Calculated properties

Q: What does rev-vdW-DF2 give for NH3 adsorbed on the Mo(110) surface precovered with 3.6 × 10^14 PF3/cm² (surface cell area 1.12 nm²)?
A: The minimum adsorbate–surface N–Mo distance is 2.27 Å and the N–H bond length in the adsorbate is 1.03 Å.

Task: estimate the r2SCAN-D4//ωB97X-D3(BJ) result for the gas-phase ion-pair formation e⁻ + AsMe2(NiPr2) → AsMe2⁻ + NiPr2⁺ (rearranged) + e⁻ (remark: not checked against measurements).
Answer: thermochemical threshold at 0 K 6.24 eV

Task: estimate the ωB97X-D3(BJ) result for the gas-phase reaction MoH2Cp2 + SiH(NH2)3 → MoH3Cp + Si(NH2)3(cyclo[CHCHCHCHCH]) (second reactant: a molecular model of a hydride on nitride; surface modeled: silicon nitride) (remark: another of the model's groups binds in the highest saddle, which may lie too low).
Answer: entropy of activation at 298 K and 1 bar (singlet pathway, from separated reactants) -192.1 J/(mol K) and ΔZPE‡ (singlet, relative to separated reactants) 4.6 kJ/mol

Task: estimate the RPBE//rev-vdW-DF2 result for SiCl4 adsorbed on the Mo-precovered (19.4 nm⁻²), Si-terminated (112) surface of tetragonal MoSi2 (surface cell area 1.24 nm²) (remark: the same calculation in rev-vdW-DF2 missed its lab check on clean surfaces; an adsorbed state may be short-lived; it may split as it lands).
Answer: ΔE_ads (negative for stable adsorption) -0.01 eV

Q: What does HSE06 (partly with r2SCAN force constants) + T-matrix and Boltzmann transport give for the Sc_C defect in 4H-SiC (4H, h-site C, charge +3, 2 unpaired electrons, Sc off-site, interstitial-plus-vacancy-like, no free-carrier scattering, 1×10²⁰ cm⁻³, direction-averaged) (remark: the same calculation in r2SCAN missed its lab check on dopants that give free carriers; the defect's scattering is probably a little low; leaves out scattering by the defect's spin or reorientation; from a small supercell, whose images affect the defect strongly)?
A: The 200 K lattice thermal conductivity is 241 W m⁻¹ K⁻¹, the 400 K lattice thermal conductivity is 111 W m⁻¹ K⁻¹ and the 600 K lattice thermal conductivity is 78.4 W m⁻¹ K⁻¹.

Task: estimate the DD-r2SCAN result for a Mg_Si-P_Si pair in quartz (SiO2) (P3_221) (global-minimum configuration found for each charge state) (remark: not checked against measurements).
Answer: relaxation volume of the defect with charge 0 9.4 Å³

Q: What does r2SCAN on HSE06 geometries give for a Hf_La-Hf_La pair in hexagonal La2O3 (P-3m1) (charge +1, spin 1/2, about C1 symmetry, nucleus: La with 7 O at 2.38 to 3.04 Å, 3.48 Å from the atom with the most spin, mean of 2 alike) (remark: this charge is never the stable one; the isotropic part lacks core polarization)?
A: The ¹³⁹La Fermi contact hyperfine coupling is 33.8 MHz and the anisotropic HF constant b of ¹³⁹La (defined by A∥ = a + 2b) is 5.69 MHz.

Task: estimate the r2SCAN with half a core hole result for an O atom (of a hydroxyl; neighbours Ga at 1.88 Å (which has 4 O), In at 2.24 Å (6 O), Zn at 2.25 Å (5 O); H at 1.001 Å; 1.0 Å from the defect) at interstitial H (charge +1; as a hydroxyl; nearest metals Ga at 2.3 Å, Ga at 2.7 Å, Zn at 2.7 Å, In at 2.8 Å and Zn at 3.0 Å) in melt-quenched amorphous InGaZnO4 (quench rate 270 K/ps) (remark: such values missed their lab check; a learned potential made the glass).
Answer: chemical shift of the O K absorption edge onset vs. the same atom with the defect absent 2.12 eV and shift of the intensity-weighted mean energy of the O K-edge absorption vs. the same atom with the defect absent 1.37 eV

Q: What does RPBE on r2SCAN+rVV10 geometries give for a ferroelectric o-phase (Pca21) ZrO2 (001) layer between two grounded Ta (110) contacts (8-cation-plane slab, tantalum in the bcc structure strained in plane to fit the ferroelectric, abrupt interfaces, no domain walls, polarization taken relative to the cubic CaF2-type phase) (remark: the same calculation in HSE06 missed its lab check)?
A: The electron barrier height for polarization directed away from the interface is 0.81 eV and the electron SBH at the interface on the head side of the polarization vector is 1.26 eV.

Task: estimate the ωB97X-D3(BJ) result for gaseous AsCl2(NiPr2)⁻ (doublet, anion of: dichloro(diisopropylamino)arsine).
Answer: center-to-ligand As-Cl separation 2.524 Å, distance between As and N 1.804 Å, Cl–As–Cl valence angle 160 deg and Cl-As-N bond angle 93 deg

Task: estimate the r2SCAN+rVV10 with HSE06 band edges result for the Sc_Ge defect in ordered GeSe0.75S0.25 (P-1) (ordered alloy, 2i site coordinated by 1 S and 2 Se, mean distance 2.53 Å) (remark: a further charge may be stable; this method missed its lab check).
Answer: max. stable charge state q 1 e and lower end of the stable charge-state range 0.00 e

Task: estimate the hybrid DFT (HSE06) result for the Rh_Si defect in HfSiO4 (I4_1/amd).
Answer: shortest Rh–O bond length, q = -4 1.98 Å, displacement of Rh from the lattice site in charge state -4 0.84 Å, shortest Rh–O bond length, q = -5 1.98 Å and displacement of Rh from the lattice site in charge state -5 0.90 Å

Q: What does r2SCAN+rVV10 give for a ferroelectric o-phase (Pca21) ZrO2 (001) layer between two grounded Mo (110) contacts (8 cation planes thick, bcc Mo strained to fit the film, abrupt single-domain model, polarization counted from cubic fluorite, with 1/2 O removed and 1/2 F added for each outermost cation at its top interface, polarized away from the top interface, at the interface that the polarization points away from) (remark: not checked against measurements)?
A: The areal number density of film Zr to electrode Mo contacts is 25.0 per nm², the minimum distance between Zr in the film and Mo in the electrode is 2.92 Å and the interatomic distance averaged over Zr(film)···Mo(electrode) contacts is 3.44 Å.

Q: What does optB88-vdW//rev-vdW-DF2 give for the reaction cyclo[CH(Si)CHCHCHCH]* → (Cp)* + Si* on Co/Si-terminated CoSi2(110) (remark: the same calculation in rev-vdW-DF2 missed its lab check)?
A: The forward barrier Ea,fwd, referenced to the adsorbed reactant is 0.63 eV.

Task: estimate the DFT (r2SCAN) result for the Ag_i defect in rutile SnO2 (P4_2/mnm) (ground-state configuration along the migration path) (remark: not checked against measurements).
Answer: relaxation volume in charge state +1 with the Fermi level at the valence band maximum 13.2 Å³ and Ω_rel for q = +1 with EF at the conduction-band minimum 21.8 Å³

Q: What does DD-r2SCAN give for a Sr_Hf-V_O pair in monoclinic HfO2 (P2_1/c) (on O bonded to 3 Hf at 2.08 Å on average, magnetization 1 μB per cell at charge -1 and 0 μB per cell at charge -2) (remark: such barriers missed their lab check, and real ones can be far lower)?
A: The classical electron capture barrier at charge -1 from the configuration coordinate diagram is 0.01 eV and the Marcus barrier for electron capture in charge state -1 is 0.00 eV.

Q: What does LAK ΔSCF on r2SCAN geometries give for an O atom (neighbours Ga at 1.84 Å (which has 4 O), Zn at 1.93 Å (4 O), In at 2.15 Å (5 O)) in In-Ga-Zn oxide (amorphous, 1:3:2 metal atomic ratio) (non-defective cell, melt-quench realization 6) (remark: not checked against measurements; a learned potential made the glass)?
A: The O 1s core-level shift (CLS) from the mean O binding energy in the pristine film is -0.44 eV.

Q: What does HSE06 (relaxed in HSE06) give for interstitial O in amorphous In-Ga-Zn-O with an In:Ga:Zn atomic ratio of 4:2:3 (remark: a learned potential made the glass; not checked against measurements; it may sooner change its charge at some sites; a lower hop is often missed; the sites that gave a value needn't be typical)?
A: The standard deviation over sites of the lowest single-hop barrier (charge -2, the spare oxide ion moves on) is 0.32 eV.

Q: What does r2SCAN+rVV10 with HSE06 band edges give for the P_Al defect in ordered AlSb0.75As0.25 (P-43m) (alloy with ordered site occupancies, growth conditions best suited to forming the defect, μ_P − μ_P(elemental) = -0.98 eV, μ_Al − μ_Al(elemental) = -0.48 eV) (remark: the defect may not keep this charge in a larger cell; not checked against measurements)?
A: The defect formation energy at the valence band maximum (q = -1) is 4.46 eV.

Q: What does ωB97M-V//r2SCAN+rVV10 give for the reaction SiH2Cl2(g) + NH2* → NH(SiH2Cl)* + HCl(g) (exchange with a surface group; the two bonds swap partners) at a surface Ga atom on otherwise clean GaN(10-10) (a neighbouring N bears H, 1.32 nm² cell) (remark: not checked against measurements; a barrierless path may exist; a lower path may exist)?
A: The ΔE‡ (from an intermediate) is 1.53 eV, the transition state energy with respect to the isolated reactants is -0.68 eV, the activation energy of the reverse reaction starting from an intermediate is 1.17 eV and the ΔE‡_overall, largest rise from any state to a subsequent one, desorption step included is 1.72 eV.

Task: estimate the RPBE//r2SCAN+rVV10 result for the reaction O-H* + InCp → O-In* + CpH (first ligand exchange) on wurtzite-phase ZnO(0001) ALD starting surface with 5.6 bridging hydroxyls (OH) per nm² (1.08 nm² surface cell) (remark: not checked against measurements; the polar slab has an unscreened field).
Answer: E(separated products) − E(separated reactants) 0.01 eV, reaction energy to the adsorbed product state, referenced to the separated reactants, before desorption 0.40 eV and energy of desorption of the gaseous product -0.39 eV

Q: What does DD-PBE0 give for amorphous indium zinc oxide (1:5 In:Zn) with one O replaced by F (O site originally coordinated by four Zn atoms at 1.93, 1.99, 2.04 and 2.07 Å) (remark: a learned potential made the glass; not checked against measurements; one site in one model; one of its charges may have a lower form)?
A: The (-1/+1) transition level below the conduction band is -1.17 eV.

Task: estimate the hybrid DFT (HSE06) result for P21/c monoclinic Hf0.5Zr0.5O2 with cation-site Y (6.25%) and anion-site Cl (3.12%) (zero external stress, random alloy modelled by one Hf15Zr15Y2O62Cl2 SQS) (remark: not checked against measurements).
Answer: smallest pseudocubic lattice constant 5.171 Å, intermediate pseudocubic lattice constant 5.262 Å and max(apc, bpc, cpc) 5.298 Å

Task: estimate the DFT (PBEsol) result for an O_i-V_Zr pair in Zr2Si (zirconium silicide) (I4/mcm) (remark: not checked against measurements).
Answer: E_f − E_f,min for O sites, Zr-rich limit bounded by zero native defect formation energy 4.40 eV, E_f − E_f,min for O sites, Si-rich limit bounded by zero native defect formation energy 2.56 eV and ΔEf relative to the most stable O site (midpoint chemical potentials) 3.48 eV

Q: What does hybrid DFT (HSE06) give for amorphous gallium zinc oxide (5:1 Ga:Zn) with one O replaced by N (at an O site with original Ga–O bond lengths of 1.84, 1.86 and 2.01 Å) (remark: a learned potential made the glass; not checked against measurements, and a related check on crystals missed; a single hole may be bound too weakly; one site in one model; may include the glass's own relaxation)?
A: The (-1/0) acceptor level below the conduction band is 1.20 eV and the acceptor ionization energy (-1/0) is 2.37 eV.

Task: estimate the PBEsol on HSE06 geometries result for the Tc_Al defect in α-Al2O3 (R-3c) (charge +1, spin 3/2, about C3 symmetry, nucleus: O with 3 Al at 1.86 to 2.01 Å and 1 Tc at 1.96 Å, 1.96 Å from the atom with the most spin, mean of 3 alike) (remark: the sign means little, as η is near 1).
Answer: quadrupolar coupling constant χ of oxygen-17 2.40 MHz

Task: estimate the hybrid DFT (HSE06) result for Sb on Hf's site in HfZrO4 (Pc) (polar orthorhombic phase, Hf and Zr in alternate (001) planes, charge 0, spin 1/2, about C1 symmetry, nucleus: O with 2 Zr at 2.16 to 2.27 Å, 1 Sb at 2.17 Å and 1 Hf at 2.25 Å, 2.17 Å from the atom with the most spin) (remark: this charge is never the stable one).
Answer: ¹⁷O Fermi contact term -79.5 MHz, axial component of the ¹⁷O hyperfine tensor, (A∥ − A_iso)/2 -18.6 MHz, quadrupolar coupling constant χ of oxygen-17 -2.48 MHz, asymmetry parameter of the electric-field-gradient (EFG) tensor 0.60, Voronoi spin population of the atom 0.117 electrons and local s-channel spin population (PAW-sphere projection) 0.009 electrons

Q: What does DFT (PBEsol) give for Ni migration by the interstitial mechanism in anatase TiO2 (I41/amd) (path: the lowest for long-range travel, charge +2) (remark: not checked against measurements)?
A: The Em is 0.53 eV.

Task: estimate the PBE0-D3(BJ)//ωB97X-D3(BJ) result for the gas-phase ligand-exchange reaction RhCl3 + Ga(CH3)3 → Rh(CH3)Cl2 + Ga(CH3)2Cl (remark: not checked against measurements; a ground state's spin is unsure).
Answer: enthalpy of reaction at 298 K -147.8 kJ/mol

Q: What does rev-vdW-DF2//r2SCAN+rVV10 give for the etch step (*Ge)(*GeH)2Ge• + ClF3(g) → (*Ge)(*GeH)2GeF + ClF2(g) (the dangling bond taking F from ClF3) on H-terminated Ge(110) (one H per surface Ge atom) (1.36 nm² surface cell) (remark: r2SCAN+rVV10 missed its lab check on barriers; a structure isn't fully relaxed; no saddle was found; other bonds change too; semilocal DFT tends to lower or remove radicals' barriers)?
A: The ΔE_overall (maximum of later-state minus earlier-state energy, incl. desorption) is 1.90 eV.

Q: What does hybrid DFT (HSE06) give for a Ga vacancy near the interface between Al2SiO5 and GaN(0001) (GaN side of interface 1, the Ga-face (0001) of GaN facing Al2SiO5, 6.1 Å in, 4 N neighbours) (remark: one site in one model)?
A: The integrated spin density in charge state -1 is 2 μ_B, the shortest distance between N atoms on opposite sides of the vacancy, charge state -1 is 3.46 Å and the Hirshfeld spin population of the most spin-polarized atom, N, charge state -1 is 0.75 μ_B.

Q: What does DLPNO-CCSD(T)/CBS//B3LYP-D4 plus ωB97M-V/SMD solvation give for Si(OH)2F-CH2SiH3 Si-C bond oxidation by the anion HO2⁻ in aqueous solution, cluster model of SiC or SiCO (multistep oxidation in 1 M etchant with 3 extra explicit solvent waters) (remark: this method missed its lab check)?
A: The G(reactant complex) − G(separated reactants) at 25 °C is -17.1 kJ/mol, the free energy of the Si–O bond-forming transition state TS1 relative to the isolated reactants at 25 °C is 18.4 kJ/mol, the relative Gibbs energy of the intermediate adduct (25 °C, separated reactants taken as zero) is -8.0 kJ/mol, the second-transition-state Gibbs free energy relative to the reactant asymptote, C-O forms, Si-C breaks, O-O breaks and H transfer, 25 °C is 85.3 kJ/mol and the ΔG(separated reactants → product complex) at 25 °C is -328.3 kJ/mol.